First-principles data

formula  case  method  shortest Sr–C bond length [Å]  longest Sr-C bond distance [Å]  closest Sr–O contact distance to the surface [Å]  d_max(Sr–O_surf) [Å]  height above the topmost non-hydrogen atom of the adsorbate-free surface [Å]
α-cristobalite SiO2(101) with 4.9 single silanols per nm²  Sr atom (bonded to 10 C, and to 3 O of the surface) of intact adsorbed SrCp2, coverage 0.61 per nm²  r2SCAN+rVV10  2.78  3.01  2.67  2.89  1.4